Simulation summary

According to r2SCAN on r2SCAN+rVV10 geometries, a C atom (bonded to 2 H and 2 C) of intact adsorbed EtCOOH on pristine α-Al2O3(0001) (surface concentration Γ = 0.73 nm⁻²) (remark: at best metastable, as a reacted form is lower) has a ground-state Bader charge of C of 0.03 e, a Bader charge of C with the core hole (hole charge included) of -1.08 e and an adsorbate Bader electron gain in the core-hole state (overstates charge transfer) of 0.09.
According to r2SCAN on r2SCAN+rVV10 geometries, a C atom (bonded to 3 H and C) of intact adsorbed acetic acid on aminated monoclinic HfO2(001) with 3.8 × 10¹⁴ cm⁻² bridging NH2 and 3.8 × 10¹⁴ cm⁻² bridging OH (surface concentration Γ = 0.95 nm⁻²) (remark: the surface is metastable, as it has a lower form; at best metastable, as a reacted form is lower; a bond of the surface opens) has a ground-state Bader charge of C of -0.02 e, a Bader charge of C with the core hole (hole charge included) of -1.08 e and an adsorbate Bader electron gain in the core-hole state (overstates charge transfer) of 0.22.
According to r2SCAN on r2SCAN+rVV10 geometries, a C atom (bonded to 3 H and Si; one of 3 alike) of intact adsorbed trimethyl(pyrrolidino)silane on bare (100) face of TiN (surface concentration Γ = 0.86 nm⁻²) has a ground-state Bader charge of C of -0.69 e.
At the r2SCAN on r2SCAN+rVV10 geometries level, a C atom (in C8H11O2Si; bonded to 3 H and O; one of 2 alike) of the adsorbed product of the step N-H* + SiPh(OMe)3 → N-SiPh(OMe)2* + MeOH on β-Si3N4(0001) with 6.0 NH2 and 6.0 NH per nm² (coverage 0.67 per nm²) (remark: the product may have lower forms) shows a ground-state Bader charge of C of 0.54 e, a Bader charge of C with the core hole (hole charge included) of -0.58 e, an adsorbate Bader electron gain in the core-hole state (overstates charge transfer) of 0.08 and an initial-state C 1s CLS range over like atoms (max − min) of 0.29 eV.
According to r²SCAN, C interstitial migration in Ti (titanium) (P63/mmc, #194) ((001) in-plane diffusion, highest-lying saddle configuration, carbon neighboured by 6 Ti) has a QTAIM atomic charge q(C) of -2.18 e and a C Bader volume of 14.0 Å3.
According to r2SCAN on r2SCAN+rVV10 geometries, a C atom (in C6H19AlN3; bonded to 3 H and N; C-N 1.48 Å; one of 2 alike) of reacted Al(NMe2)3 (turned into C6H19AlN3 (with H from the slab, on O)) on (101)-oriented α-cristobalite SiO2 with a single-silanol surface concentration of 4.9 × 10¹⁴ cm⁻² (surface concentration Γ = 0.61 nm⁻²) (remark: other products may be lower) has a ground-state Bader charge of C of 0.27 e, a Bader charge of C with the core hole (hole charge included) of -0.81 e, an adsorbate Bader electron gain in the core-hole state (overstates charge transfer) of 0.06 and an initial-state C 1s CLS range over like atoms (max − min) of 0.37 eV.
At the r2SCAN on r2SCAN+rVV10 geometries level, a C atom (in CHF; bonded to H and F, and to 2 Ru of the surface) of reacted CF (turned into CHF (with H from the slab, on Ru)) on Ru(0001)-(1×1)-H with H in all fcc hollows (surface concentration Γ = 0.99 nm⁻²) (remark: other products may be lower) shows a ground-state Bader charge of C of 0.22 e, a Bader charge of C with the core hole (hole charge included) of -0.42 e and an adsorbate Bader electron gain in the core-hole state (overstates charge transfer) of 1.03.
According to r2SCAN on r2SCAN+rVV10 geometries, a C atom (in C8H13Pt; bonded to 3 H and Pt) of the adsorbed product of the step Pt(MeCp)Me3 → Pt(MeCp)Me2* + Me* on bare Mo(110) (coverage 0.89 per nm²) (remark: the product may have lower forms; a charge-transfer final state, so the main line may lie higher) has a Bader charge of C with the core hole (hole charge included) of -1.09 e and an adsorbate Bader electron gain in the core-hole state (overstates charge transfer) of 0.87.
At the r2SCAN on r2SCAN+rVV10 geometries level, a C atom (bonded to 2 H and 2 C) of intact adsorbed EtCOOH on clean Rh(111) (surface concentration Γ = 1.01 nm⁻²) (remark: the hole is probably overscreened in this small cell; a charge-transfer final state, so the main line may lie higher) shows a Bader charge of C with the core hole (hole charge included) of -1.06 e and an adsorbate Bader electron gain in the core-hole state (overstates charge transfer) of 0.46.
According to r2SCAN on r2SCAN+rVV10 geometries, a C atom (in C2H4O2; bonded to 3 H and C) of reacted acetic acid (inserted into a surface Si-Si bond) on F-terminated Si(100)-(2×1) (one F per dimer atom) (surface concentration Γ = 0.85 nm⁻²) (remark: other products may be lower) has a ground-state Bader charge of C of 0.09 e, a Bader charge of C with the core hole (hole charge included) of -1.14 e and an adsorbate Bader electron gain in the core-hole state (overstates charge transfer) of 0.22.
At the r2SCAN on r2SCAN+rVV10 geometries level, a C atom (bonded to O and Fe; the lower in binding energy of 2 such; one of 3 alike) of gaseous pentacarbonyliron (Fe(CO)5) (in the isolated-molecule limit) shows a ground-state Bader charge of C of 0.97 e and a Bader charge of C with the core hole (hole charge included) of 0.42 e.
At the r²SCAN level, the As_Si–C_i complex in 4H-silicon carbide (4H polytype, charge -1, on the Si site with 4 C at 1.89 to 1.90 Å, atom: C with 1 C at 1.46 Å, 1 As at 1.74 Å and 2 Si at 1.94 to 1.96 Å, part of the defect) shows a ground-state Bader charge of C of -1.46 e.